crystal  space group  system  theory  remark  result
the reaction AlI3* → AlI2* + I* on Al/Rh-terminated RhAl(110) precovered with 5.9 Cl per nm²  -  1.01 nm² cell  harmonic transition-state theory on r2SCAN+rVV10//rev-vdW-DF2  the same calculation in rev-vdW-DF2 missed its lab check on clean surfaces' barriers; an adsorbate has partly split; a ligand has nearly left the adsorbed molecule; the saddle has no imaginary mode on a rigid slab; may be too fast, as any rise to the separated fragments isn't counted  log10 of the forward rate constant in s⁻¹ (200 °C) 6.6; log10 of the forward rate constant in s⁻¹ (300 °C) 7.6; log10 of the forward rate constant in s⁻¹ (400 °C) 8.3
ZnTe (F-43m) with I on 6.25% of the Te sites (1.1×10²¹ cm⁻³)  -  periodic array of neutral dopants, at the undoped r2SCAN+rVV10 lattice, no spin-orbit coupling  r²SCAN  not checked against measurements  band velocity relative to the undoped band's (corrected for the array's band folding, at the Fermi surface) 0.97; spectral weight kept by the unfolded band (at the Fermi surface) 96 %; share of the band on I (at the Fermi surface) 3.7 %; share of the band on the replaced atom before doping (at the Fermi surface) 2.8 %
gaseous ScCl3(NCMe)  -  name: (acetonitrile)trichloroscandium  binary-encounter-Bethe (BEB) theory on G0W0 levels//ωB97X-D3(BJ)  not checked against measurements  total electron-impact ionization cross section at 12 eV 0.588 Å²; total electron-impact ionization cross section at 15 eV 3.57 Å²; total electron-impact ionization cross section at 20 eV 8.27 Å²; total electron-impact ionization cross section at 30 eV 14.7 Å²; total electron-impact ionization cross section at 50 eV 19.6 Å²; total electron-impact ionization cross section at 70 eV 20.5 Å²
amorphous In-Ga-O with In:Ga = 1:2  -  Ga atom (neighbours O at 1.81, 1.84, 1.86 and 1.90 Å; nearest metal Ga at 2.70 Å; 3.43 Å from the defect) at an O vacancy (charge +2; the missing O was bonded to 1 In and 2 Ga; nearest metals Ga at 2.1 Å, In at 2.1 Å, Ga at 2.2 Å, Ga at 2.6 Å and Ga at 3.4 Å)  LAK on r2SCAN geometries  such values missed their lab check; a learned potential made the glass  quadrupole coupling C_Q of ⁷¹Ga 29.2 MHz; field-gradient asymmetry η 0.29
amorphous In-Zn oxide (In:Zn = 1:5)  -  In atom (with a share of the trapped electrons; neighbours O at 2.15, 2.25 and 2.48 Å; nearest metal Zn at 2.71 Å; 2.31 Å from the defect) at an O vacancy holding one H (charge -1; as H on metal; the missing O was bonded to 2 In and 2 Zn; nearest metals Zn at 1.8 Å, Zn at 2.0 Å, In at 2.3 Å, In at 2.7 Å and Zn at 3.4 Å)  r²SCAN  not checked against measurements; a learned potential made the glass; it may ionize in a larger cell; metals trap two of the electrons, and in HSE06 such forms are almost never as stable as charge +1; without the cell's charged background, about 0.2 eV higher per unit of positive charge; with the core hole its sign may differ  initial-state In 1s binding-energy shift (relative to its element's mean in the defect-free film) 0.10 eV; initial-state In 1s binding-energy shift (relative to the same atom without the defect) -0.28 eV
GaF3(01-12) with one added GaF3 unit  -  reaction Ga* + F* + HCOOH(g) → Ga(HCOO)* + HF(g) at the added Ga atom (originally bonded to 6 F), 2.01 nm² cell  r2SCAN+rVV10  not checked against measurements; a state may be metastable  reaction energy of the ligand's uptake -0.62 eV
monoclinic HfO2  -  Sr at the Hf position paired with a vacancy on the O sublattice (SrHf–VO), oxygen site having 3 hafnium neighbours, mean distance 2.08 Å, excess of spin-up over spin-down worth 1 μB at charge +1 and 0 μB at charge 0  HSE  one charge is never the lowest (negative U); from an extrapolated curve; such barriers missed their lab check, and real ones can be far lower  classical capture barrier from the configuration-coordinate curves (electron capture at charge +1) 2.08 eV
amorphous Ga-Zn oxide (Ga:Zn = 1:5)  -  mean spectrum of 8 random O atoms, defect-free, quenched sample 2, 1 eV broadening, energy scale calibrated to ZnO's measured peak  r2SCAN with a full core hole  such values missed their lab check; a learned potential made the glass  onset of the O K-edge absorption (where the cross-section reaches 0.25 Mb) 532.11 eV; centroid of the O K-edge absorption (over 528 to 548 eV) 538.65 eV; peak energy of the O K-edge absorption (1st of 2 peaks) 535.1 eV; peak energy of the O K-edge absorption (2nd of 2 peaks) 537.1 eV
4H-SiC  P63mc  Ga on Si's site next to Ga on Si's site, 4H polytype, charge -1, spin 1/2, on the hexagonal site of Si and the hexagonal site of Si, about Cs symmetry, nucleus: Si with 4 C at 1.85 to 1.90 Å, 3.56 Å from the atom with the most spin, mean of 2 alike  r2SCAN on HSE06 geometries  -  net spin on the atom (in its Voronoi cell) -0.001 electrons
clean β-Si3N4(10-10) surface  -  surface Si atom (bonded to 3 N, and to S of the adsorbate; 0.3 Å above the adsorbate-free surface's top heavy atom) beside intact adsorbed EtSH, surface coverage 0.76 nm⁻²  HSE06 ΔSCF on r2SCAN+rVV10 geometries  its lab check passed, but had no case like this  core-level Si 2p3/2 binding energy (from the vacuum level of the adsorbate-free surface, calibrated to one measured line) 108.12 eV; core-level Si 2p3/2 binding-energy shift (relative to the substrate's own line) 0.69 eV
amorphous In-Ga-Zn oxide (In:Ga:Zn = 5:1:6)  -  In atom (neighbours O at 2.18, 2.23, 2.24, 2.25 and 2.30 Å; H at 1.77 Å; nearest metal Zn at 2.96 Å; 1.77 Å from the defect) at interstitial H (charge -1; as H on metal; nearest metals In at 1.8 Å, In at 1.9 Å, In at 2.8 Å, Ga at 3.1 Å and In at 3.5 Å)  HSE06 on r2SCAN geometries  such values missed their lab check, which had only other elements; a learned potential made the glass; usually not the lowest form at this charge; includes a lasting rearrangement of the glass  quadrupole coupling C_Q of ¹¹⁵In -239 MHz; field-gradient asymmetry η 0.43
alpha-quartz SiO2  -  S at the O position paired with interstitial Li (S_{O}–Li_{i}), net spin moment: 1 μB for charge 0, 0 μB for charge -1  HISS  one charge is never the lowest (negative U); such barriers missed their lab check, and real ones can be far lower  classical capture barrier from the configuration-coordinate curves (electron capture at charge 0) 0.11 eV; Marcus capture barrier (electron capture at charge 0) 0.02 eV; Marcus capture barrier (hole capture at charge -1) 1.90 eV
Ga7AlAs8  F-43m  Fe at the Ga position (FeGa), ordered-alloy host, Wyckoff position 24g, coordinated by 4 As atoms (mean bond length 2.46 Å)  DD-RSH-CAM  spin-orbit coupling matters here, and is left out; less sure for a partly filled d or f shell; this method missed its lab check  transition level above valence band (0/-1) 0.44 eV; transition level below conduction band (0/-1) 1.27 eV
the transition state of the gas-phase ligand exchange Ir(Me-amd)(CO)2 + SiH3N(CH3)2 → Ir(N(CH3)2)(CO)2 + SiH3N(C(CH3)(NCH3))(CH3)  -  singlet path, step 1 of 2; Me-amd: N,N'-dimethylacetamidinate  ωB97X-D3(BJ)  -  Ir-N distance (bond that the reaction breaks) 2.10 Å; Ir-N Mayer bond order (bond that the reaction breaks) 0.66; Si-N distance (bond that the reaction breaks) 1.78 Å; Si-N Mayer bond order (bond that the reaction breaks) 0.91; Ir-N distance (bond that the reaction forms) 2.35 Å; Ir-N Mayer bond order (bond that the reaction forms) 0.20
inward diffusion of N at the stepped Mo(321) surface  -  the most weakly bound atom of an adsorbed layer of 5.4 N atoms/nm² (3 per cell), with the others left on the surface, from its most stable site on the surface to that up to 2.15 Å deep  RPBE + harmonic transition-state theory on rescaled rev-vdW-DF2 geometries and vibrations  not checked against measurements; a whole plane shifted sideways, so it may depend on the slab's size; the highest saddle may be that of a move along the surface; the saddle leads to a state with another adatom moved  log10 of the rate constant in s⁻¹ (200 °C) -6.5; log10 of the rate constant in s⁻¹ (300 °C) -3.1; log10 of the rate constant in s⁻¹ (400 °C) -0.7
hexagonal La2O3  P-3m1  Fe on La's site  r²SCAN  -  unpaired electrons (charge -3) 2; local moment on the Fe atom (charge +3, in its PAW sphere) 2.41 μB; local moment on the Fe atom (charge +2, in its PAW sphere) 2.31 μB; local moment on the Fe atom (charge +1, in its PAW sphere) 3.24 μB; local moment on the Fe atom (charge 0, in its PAW sphere) 3.97 μB; local moment on the Fe atom (charge -1, in its PAW sphere) 3.57 μB
formation of 2 OH* from H2O* and O* on the Al-terminated (100) facet of NiAl  -  -  r2SCAN+rVV10//rev-vdW-DF2  the same calculation in rev-vdW-DF2 missed its lab check; no saddle, as the path falls straight to the products  energy of the proposed path's top above the separately adsorbed reactants 0.03 eV
gas-phase reaction Hf(CH3)2Cp2 + SiH3OSiOSiH3 → Hf(Si(CH3)(OSiH3)2)(CH3)Cp2  -  second reactant: a molecular model of a twofold Si, which is a silylene; surface modeled: silica  PBE0-D3(BJ)//ωB97X-D3(BJ)  not checked against measurements  activation enthalpy at 298 K (from separated reactants, singlet path) -23.4 kJ/mol
Hf at the Ru/TiN coincidence phase boundary, (0001) plane of Ru against the Ti-terminated (111) plane of TiN  -  one solute per 1.01 nm² of interface, lattice-matched at 16:13 surface cells with a 13.9° twist, mismatch strain of 0.3% and 0.3% taken up by TiN  RPBE  the same calculation in r2SCAN missed its lab check; an idealized interface, with no sites tried inside the TiN; the conductor would break within itself first  Rice-Wang change in the work of separation per solute atom (negative if embrittling) (solute on the Ru fracture surface) -0.89 eV
hexagonal GaN  -  interstitial W (W_{i}), charge +2, spin 1, about Cs symmetry, nucleus: Ga with 4 N at 1.93 to 2.00 Å, 4.54 Å from the atom with the most spin  DD-PBE0 on HSE06 geometries  -  quadrupole coupling eQVzz/h of ⁶⁹Ga 17.5 MHz; net spin on the atom (in its Voronoi cell) 0.013 electrons
gas-phase protolysis Ir(MeCp)(chd) + HBr → Ir(chd)Br + MeCpH  -  MeCpH: 1-methylcyclopentadiene, chd: 1,3-cyclohexadiene  ωB97M-V//ωB97X-D3(BJ)  this method missed its lab check on activation energies  activation enthalpy at 298 K (from separated reactants, singlet path) 94.2 kJ/mol
a 3-atom Bi cluster on a free monolayer of MoS2, with one top S in 16 missing  -  unreacted with the surface  r2SCAN+rVV10  this method missed its lab check; the flat form isn't level  energy of the heaped or upright form less the flat-lying form -0.28 eV
aqueous [Ce(C2H4NO2)3(H2O)3]  -  tricapped trigonal prismatic, doublet, ligand bound by 3 amine N and 3 carboxyl O; ligand, in any protonation state: glycinate  B3LYP-D4/C-PCM with 12 explicit outer waters  -  mean bond length from Ce to the ligand's carboxyl O 2.518 Å; mean bond length from Ce to the ligand's amine N 2.696 Å; mean bond length from Ce to water 2.663 Å; number of hydrogen bonds donated to the outer waters 7; number of hydrogen bonds accepted from the outer waters 10
a parallel bilayer of CdCl2 on ZrSe2 in AbC CaB stacking  -  sites lettered from the bottom, anions in capitals, strained to a common lattice  rev-vdW-DF2  not checked against measurements; sensitive to the choice of valence shells  energy relative to AbC AbC stacking 66.28 meV per unit cell; interlayer spacing between the facing atomic planes 3.633 Å
the reaction SiH3N(CH3)2* → N(CH3)2* + SiH3* on Si-terminated TaSi2(10-12) precovered with 15.7 F per nm²  -  1.53 nm² cell  RPBE//rev-vdW-DF2  the layer has a lower arrangement that the search missed; the barrier may be too high, as the path starts above the reactants' lowest state; the surface itself rearranges; counts from the reactant's rearranged layer; the top may be too high, as its layer is in a higher form than the reactant's; the search may have missed a lower arrangement of the layer; may include a further rebuilding of the surface; only an estimate, as no saddle converged; it binds differently on the clean surface  energy of the transition state less that on the clean surface, both relative to the gas 2.88 eV
gaseous BCl2(O2CH)  -  name: dichloro(formato)borane  binary-encounter-Bethe (BEB) theory on G0W0 levels//ωB97X-D3(BJ)  not checked against measurements  electron-impact ionization rate coefficient (Maxwellian electrons, kT = 2 eV) 1.3e-16 m³/s; electron-impact ionization rate coefficient (Maxwellian electrons, kT = 3 eV) 1.5e-15 m³/s; electron-impact ionization rate coefficient (Maxwellian electrons, kT = 5 eV) 1.2e-14 m³/s; electron-impact ionization rate coefficient (Maxwellian electrons, kT = 10 eV) 7.6e-14 m³/s
amorphous Ga-Zn-O with Ga:Zn = 1:1  -  O atom (neighbours Ga at 1.90 Å (which has 4 O), Zn at 1.98 Å (4 O), Zn at 1.99 Å (4 O), Zn at 2.03 Å (4 O)), defect-free quenched configuration #7, spectral broadening 1 eV, measured ZnO peak used as the energy calibration standard  r2SCAN with a full core hole  such values missed their lab check; a learned potential made the glass  onset of the O K-edge absorption (where the cross-section reaches 0.25 Mb) 532.77 eV; centroid of the O K-edge absorption (over 528 to 548 eV) 538.57 eV; peak energy of the O K-edge absorption (1st of 2 peaks) 535.6 eV; peak energy of the O K-edge absorption (2nd of 2 peaks) 538.3 eV
Nb4N3  I4/mmm  Cr diffusion via vacancies, substituting for Nb, as a complex with a vacant Nb site  RPBE on r2SCAN geometries  not checked against measurements  solute-vacancy binding energy (positive if they attract) 0.08 eV
TiAlN2  I41/amd  interstitial P (P_{i}), preferred site, P from PH3 with H2 evolution  RPBE on rescaled r2SCAN geometries  not checked against measurements; the small cell strains the interstitial, raising its energy  solution energy (without zero-point energy) 7.07 eV; solution energy (with zero-point energy from r2SCAN) 6.93 eV
hexagonal BN  -  B on the N site (BN), at the measured lattice, charge -1, spin 1/2, about C3v symmetry, nucleus: B with 3 N at 1.45 Å, 2.87 Å from the atom with the most spin  DD-PBE0 on HSE06 geometries  -  isotropic ¹¹B hyperfine coupling a -1.65 MHz; axial ¹¹B hyperfine coupling b (A∥ = a + 2b) 0.82 MHz; quadrupole coupling eQVzz/h of ¹¹B 3.76 MHz; net spin on the atom (in its Voronoi cell) 0.020 electrons
MgAl2O4 spinel  -  Pb at the Mg position (PbMg), Δμi = 0 for all elements, relative to the elemental phases  rev-vdW-DF2 with HSE06 band edges  not checked against measurements  formation energy with Fermi level in mid gap 6.65 eV; most stable charge with Fermi level in mid gap 0.00 e
bare InP(110) surface with no adsorbates  -  band of the umbrella of CH3 bonded to N (mixed with the antisymmetric deformation of CH3 bonded to Si; 2 modes per cell) at the reacting site after the step SiMe3(NMe2) → SiMe3* + NMe2*, 1.5 nm² per periodic cell  rev-vdW-DF2  the product may have lower forms  harmonic wavenumber (intensity-weighted mean) 1389 cm-1